DFT results

* LaAg2Au2In (space group Imm2): r2SCAN average bond length from Au to its 6 closest atoms 2.830 Å
* AgAu2Ni2Sn (space group Imm2): r2SCAN average bond length from Au to its 6 closest atoms 2.643 Å
* Au2Cu2ScSn (space group Imm2): r2SCAN average bond length from Au to its 6 closest atoms 2.684 Å